{"compound": "MgHf2Pt2 (110) surface", "space_group": "P4/mbm", "system": "half a plane of Mg termination above Hf", "method": "DFT-r2SCAN", "half the trace of the surface stress tensor (tensile positive) [N/m]": 0.8}
{"compound": "ErCoC2", "space_group": "Amm2", "system": "(100) surface, ending in half a plane of Er over CoC2", "method": "DFT-r2SCAN", "half the trace of the surface stress tensor (tensile positive) [N/m]": 0.8}